Calculated properties

We ran r2SCAN+rVV10 on a slab model of the monoclinic Hf<sub>0.5</sub>Zr<sub>0.5</sub>O<sub>2</sub> (-111) surface (P21/c, free-standing, 6 cation layers) (Hf and Zr in alternate planes, with 2 H2O taken up on each face, doped with 2 Gd for Hf and 1 O vacancy per 44 Å² cell, dopants in the outermost cation layer at the face with the higher vacuum level before doping) (remark: not checked against measurements; sensitive to the arrangement of H) and found that its average bond-vector distortion on doping, cation layer 1 counted from the higher-vacuum-level face of the undoped film is 0.39 Å, its average bond-vector distortion on doping, cation layer 2 counted from the higher-vacuum-level face of the undoped film is 0.08 Å, its average bond-vector distortion on doping, cation layer 3 counted from the higher-vacuum-level face of the undoped film is 0.03 Å, its average bond-vector distortion on doping, cation layer 4 counted from the higher-vacuum-level face of the undoped film is 0.01 Å, its average bond-vector distortion on doping, cation layer 5 counted from the higher-vacuum-level face of the undoped film is 0.01 Å and its average bond-vector distortion on doping, cation layer 6 counted from the higher-vacuum-level face of the undoped film is 0.00 Å. We ran r2SCAN+rVV10 on a slab model of the monoclinic HfO<sub>2</sub> (-111) surface (P21/c, free-standing, 6 cation layers) (with 2 H2O taken up on each face, doped with 1 Ti for Hf per 44 Å² cell, dopants in the outermost cation layer) (remark: not checked against measurements) and found that its dopant-induced mean bond-vector change of cation layer 1 (layers counted from the face near the dopants) is 0.08 Å, its dopant-induced mean bond-vector change of cation layer 2 (layers counted from the face near the dopants) is 0.02 Å, its dopant-induced mean bond-vector change of cation layer 3 (layers counted from the face near the dopants) is 0.00 Å, its dopant-induced mean bond-vector change of cation layer 4 (layers counted from the face near the dopants) is 0.00 Å, its dopant-induced mean bond-vector change of cation layer 5 (layers counted from the face near the dopants) is 0.00 Å and its dopant-induced mean bond-vector change of cation layer 6 (layers counted from the face near the dopants) is 0.00 Å. When free-standing wz-GaN(10-10) (bulk space group P6_3mc, thickness of 6 cation layers) (2×1, bare, 1 Y for Ga per cell (33 Å²), dopants in the cation layer just beneath the outermost one) is calculated with r2SCAN+rVV10 (remark: not checked against measurements), the dopant-induced mean bond-vector change of cation layer 1 (layers counted from the face near the dopants) is 0.21 Å, the dopant-induced mean bond-vector change of cation layer 2 (layers counted from the face near the dopants) is 0.18 Å, the dopant-induced mean bond-vector change of cation layer 3 (layers counted from the face near the dopants) is 0.03 Å, the dopant-induced mean bond-vector change of cation layer 4 (layers counted from the face near the dopants) is 0.01 Å, the dopant-induced mean bond-vector change of cation layer 5 (layers counted from the face near the dopants) is 0.01 Å and the dopant-induced mean bond-vector change of cation layer 6 (layers counted from the face near the dopants) is 0.00 Å. We ran r2SCAN+rVV10 on a free-standing (111) film of 6 cation layers cut from polar orthorhombic (Pca21) Hf0.5Zr0.5O2 (polar axis c, Hf and Zr in alternate planes, with 1 × (OH⁻ added on the positive face and H⁺ added on the negative face), doped with 2 La for Hf and 1 O vacancy per 45 Å² cell, dopants in the outermost cation layer at the polarization's negative face) (remark: not checked against measurements) and found that its mean Δ bond vector, doped vs undoped, cation layer 1 from the positive end of the polarization is 0.00 Å, its mean Δ bond vector, doped vs undoped, cation layer 2 from the positive end of the polarization is 0.00 Å, its mean Δ bond vector, doped vs undoped, cation layer 3 from the positive end of the polarization is 0.02 Å, its mean Δ bond vector, doped vs undoped, cation layer 4 from the positive end of the polarization is 0.13 Å, its mean Δ bond vector, doped vs undoped, cation layer 5 from the positive end of the polarization is 0.62 Å and its mean Δ bond vector, doped vs undoped, cation layer 6 from the positive end of the polarization is 0.79 Å. When a free-standing (001) film of 6 cation layers cut from monoclinic (P21/c) ZrO2 (2×1 cell, bare, doped with 2 Nd for Zr and 1 O vacancy per 54 Å² cell, dopants in the outermost cation layer) is calculated with r2SCAN+rVV10 (remark: not checked against measurements; includes a lasting rearrangement of the host), the dopant-induced mean bond-vector change of cation layer 1 (layers counted from the face near the dopants) is 1.17 Å, the dopant-induced mean bond-vector change of cation layer 2 (layers counted from the face near the dopants) is 0.33 Å, the dopant-induced mean bond-vector change of cation layer 3 (layers counted from the face near the dopants) is 0.15 Å, the dopant-induced mean bond-vector change of cation layer 4 (layers counted from the face near the dopants) is 0.08 Å, the dopant-induced mean bond-vector change of cation layer 5 (layers counted from the face near the dopants) is 0.04 Å and the dopant-induced mean bond-vector change of cation layer 6 (layers counted from the face near the dopants) is 0.03 Å. We ran r2SCAN+rVV10 on a slab model of the orthorhombic Pca21 ZrO<sub>2</sub> (001) surface (free-standing, 6 cation layers) (c-axis polarization, 1×2 cell (53 Å²) containing 1 O vacancy and 2 Sm in place of Zr, the dopants in the outermost cation plane on the P+ side, with 2 OH⁻ adsorbed on P+ and 2 H⁺ on P−) (remark: not checked against measurements; includes a lasting rearrangement of the host) and found that its mean Δ bond vector, doped vs undoped, cation layer 1 from the positive end of the polarization is 0.66 Å, its mean Δ bond vector, doped vs undoped, cation layer 2 from the positive end of the polarization is 0.24 Å, its mean Δ bond vector, doped vs undoped, cation layer 3 from the positive end of the polarization is 0.08 Å, its mean Δ bond vector, doped vs undoped, cation layer 4 from the positive end of the polarization is 0.03 Å, its mean Δ bond vector, doped vs undoped, cation layer 5 from the positive end of the polarization is 0.01 Å and its mean Δ bond vector, doped vs undoped, cation layer 6 from the positive end of the polarization is 0.01 Å. When a slab model of the orthorhombic Pca21 HfO<sub>2</sub> (001) surface (free-standing, 6 cation layers) ([001] polar axis, 1×2 in-plane cell, 2 × (OH⁻ added to the positive side, H⁺ to the negative side), 2 × Hf→Al substitution and 1 × O vacancy in each 52 Å² cell, dopants at mid-thickness) is calculated with r2SCAN+rVV10 (remark: not checked against measurements; the doped film is only metastable), the mean Δ bond vector, doped vs undoped, cation layer 1 from the positive end of the polarization is 0.05 Å, the mean Δ bond vector, doped vs undoped, cation layer 2 from the positive end of the polarization is 0.07 Å, the mean Δ bond vector, doped vs undoped, cation layer 3 from the positive end of the polarization is 0.22 Å, the mean Δ bond vector, doped vs undoped, cation layer 4 from the positive end of the polarization is 0.60 Å, the mean Δ bond vector, doped vs undoped, cation layer 5 from the positive end of the polarization is 0.58 Å and the mean Δ bond vector, doped vs undoped, cation layer 6 from the positive end of the polarization is 0.38 Å. When a slab model of the monoclinic Hf<sub>0.5</sub>Zr<sub>0.5</sub>O<sub>2</sub> (111) surface (P21/c, free-standing, 6 cation layers) (Hf and Zr in alternate planes, bare, doped with 2 N for O and 1 O vacancy per 49 Å² cell, dopants in the middle layers) is calculated with r2SCAN+rVV10 (remark: not checked against measurements), the mean change on doping in the bond vectors of cation layer 1, counted from the surface, mean of both faces is 0.03 Å, the mean change on doping in the bond vectors of cation layer 2, counted from the surface, mean of both faces is 0.07 Å and the mean change on doping in the bond vectors of cation layer 3, counted from the surface, mean of both faces is 0.27 Å.